Calculated properties

* Al4N3As [R-3m]: r2SCAN+rVV10 density of states within about 0.2 eV of the Fermi level 0.133 states/eV per atom
* CuIn2SnBi [P3m1, no. 156]: DFT-PBEsol (remark: without LO-TO splitting) highest zone-center phonon 168 cm-1
* anti-La2O3-type magnesium nitride: DFT-PBEsol volume 11.5 Å³/atom
* Zr2Sn3S7Se3 [P3m1]: r2SCAN+D3(BJ) hole mass (harmonic mean over directions) 0.348 m_e, shear modulus (Hill average) 23.07 GPa, Young's modulus (Hill average) 56.85 GPa, elastic constant C11 130.0 GPa, elastic constant C12 31.92 GPa
* MoSTe [F-43m]: DFT-HSE06 volume 22.3 Å³/atom
* Au5Pt3 [P4/mmm, no. 123]: DFT-PBEsol bulk modulus 214 GPa
* cinnabar (HgS) [P3221], +1.5% shear strain between [0001] and [1-100]: HISS computed band gap 2.99 eV [expt.: unstrained HgS (P3121): band gap = 2.0 eV (red form)]
* Zr2W3N5 [P-6m2]: SCAN formation energy -0.82 eV/atom